Computed values

* Nb2Ni7(001) slab (space group C2/m), t_film = 5.9 Å: HSE calculated band gap 0.00 eV
* V5Ir(010) slab (space group Cmmm), t_film = 12.5 Å: HSEsol calculated band gap 0.00 eV
* Ti4TaRu(110) slab (space group C2/m), t_film = 11.6 Å: optB88-vdW calculated band gap 0.00 eV
* Ir3Zn7 (space group C2/m): GGA-PBEsol calculated band gap 0.00 eV